First-principles data

C14H28Co3N6O20P4 (space group P-1) was studied in r²SCAN+rVV10, where its mean Bader charge (N) equals -1.29 e, its mean Bader charge (H) equals 0.35 e, its mean Bader charge (Co) equals 1.43 e, its mean Bader charge (C) equals 0.51 e, its mean Bader charge (P) equals 3.65 e and its mean Bader charge (O) equals -1.41 e.
KOsTeO6 (space group P312) was studied in r2SCAN meta-GGA, where its mean Bader charge (K) equals 0.90 e, its mean Bader charge (Os) equals 2.36 e, its mean Bader charge (Te) equals 3.30 e and its mean Bader charge (O) equals -1.09 e.
Within r²SCAN+U, O4PuRb (space group P2_1/c) is found to have a mean Bader charge (Rb) of 0.90 e, a mean Bader charge (Pu) of 2.79 e and a mean Bader charge (O) of -0.92 e.
O5PaU (space group C2/c) was studied in r2SCAN meta-GGA, where its mean Bader charge (Pa) equals 3.02 e, its mean Bader charge (U) equals 2.87 e and its mean Bader charge (O) equals -1.18 e.
Within r2SCAN meta-GGA, InNa4O8Rh3 (space group R-3m) is found to have a mean Bader charge (Na) of 0.87 e, a mean Bader charge (In) of 1.87 e, a mean Bader charge (Rh) of 1.28 e and a mean Bader charge (O) of -1.15 e.
tetragonal CaO3Ti was studied in r2SCAN meta-GGA, where its mean Bader charge (Ca) equals 1.62 e, its mean Bader charge (Ti) equals 2.34 e and its mean Bader charge (O) equals -1.32 e.
CdKPuTe3 (space group Cmcm) was studied in r²SCAN+rVV10, where its mean Bader charge (K) equals 0.82 e, its mean Bader charge (Cd) equals 0.45 e, its mean Bader charge (Pu) equals 1.59 e and its mean Bader charge (Te) equals -0.95 e.
LaZn2 (space group Fd-3m) was studied in r2SCAN meta-GGA, where its mean Bader charge (La) equals 1.12 e and its mean Bader charge (Zn) equals -0.56 e.